Computed values

crystal & symmetry & theory & remark & result \\
\hline
NaMgFeF$_{6}$ & P321 & DFT-HSE06 & - & computed bandgap energy 5.22 eV \\
SrPt$_{2}$SnSb & P4/nmm & DFT-r2SCAN & - & mean Bader atomic volume of strontium 19.0 Å3; mean Bader atomic volume of platinum 26.2 Å3; mean Bader atomic volume of tin 21.3 Å3; mean Bader atomic volume of antimony 22.8 Å3 \\
UTeBr & Pmmn & r2SCAN+rVV10 & - & density of states effective mass of holes 8.3 m0; VB effective density of states at 300 K 6e+20 per cm³; VB1–VB2 splitting in the spin channel of the VBM 0.00 eV \\
Ca2AgAl3 & P63/mmc & DFT-r2SCAN & metallic, and in good metals electrons carry most of the heat & bulk-to-shear modulus ratio 1.32; speed of sound (longitudinal) 5.98 km/s; transverse sound velocity 3.67 km/s; mean acoustic wave velocity 4.05 km/s; Θ$_{D}$ 437 K; theoretical minimum κ$_{L}$ 0.97 W/m-K \\